When I-42d CuAlTe2(103) deposited on Fd-3m Si(100), lattice match 2 is calculated with r2SCAN+rVV10, the minimum distance across the interface d_min is 2.40 Å and the interfacial dipole shift is 0.405 eV.